First-principles data

At the ωB97M-V//ωB97X-D3(BJ) level, gaseous S(NEt2)2 (name: bis(diethylamido)sulfur) (remark: the ion is at best metastable) shows a proportion of S 3p character in the extra electron's orbital at the fragmented anion geometry of 67 %, a proportion of N 2p character in the extra electron's orbital at the fragmented anion geometry of 22 % and a r_rms of the excess-electron orbital (fragmented anion) of 1.8 angstrom.